Computed values

We ran transition-state theory on HSE06-D3(BJ)//r2SCAN+rVV10 on the reaction [C4H9O3P]* + HfCl4 → Cl* + [C4H9O3P]HfCl3* at a full inhibitor layer of butylphosphonic acid (bound by BuPO3H2 → PC4H10O3* + H*; 2.8 per nm²), less one molecule per cell, on wurtzite CoO(0001) with 5.7 bridging OH per nm² (a model of cobalt's native oxide) (1.40 nm² cell, gas at 10 Pa) (remark: not checked against measurements; from a constrained structure, not a true saddle; the product can fall back, so it assumes a further step that takes 1 s; with estimated vibrations) and found that its log10 of the net rate per site in s⁻¹, ignoring competing reactions (150 °C) is -9.7, its log10 of the net rate per site in s⁻¹, ignoring competing reactions (250 °C) is -7.6 and its log10 of the net rate per site in s⁻¹, ignoring competing reactions (350 °C) is -6.2.

We ran transition-state theory on HSE06-D3(BJ)//r2SCAN+rVV10 on the reaction Ru(chd)(CO)2* + H2 → RuH(CO)2(chd·H)* on hydroxylated monoclinic ZrO2(-111), with 4.5 bridging OH per nm², carrying the product of Ru(chd)(CO)3 → Ru(chd)(CO)2* + CO (1.33 nm² cell, gas at 10 Pa) (remark: not checked against measurements; other bonds change too; the adsorbed and transition states count from slightly different forms of the surface; the path runs on past a lower product; the product can fall back, so it assumes a further step that takes 1 s; the reference surface relaxed to a lower form; the saddle may be that of another motion; with estimated vibrations) and found that its log10 of the net rate per site in s⁻¹, ignoring competing reactions (150 °C) is -16.0, its log10 of the net rate per site in s⁻¹, ignoring competing reactions (250 °C) is -14.9, its log10 of the net rate per site in s⁻¹, ignoring competing reactions (350 °C) is -14.1 and its log10 of the net rate per site in s⁻¹, ignoring competing reactions (450 °C) is -13.5.